DFT results

At the PET-OMAD-S (machine-learned potential) level, C4Si3W [P3m1, trigonal] shows a formation enthalpy of 0.0 eV/atom.